Ni7Ge [Fm-3m]; r2SCAN meta-GGA; lowest bulk plasmon energy: 13.86 eV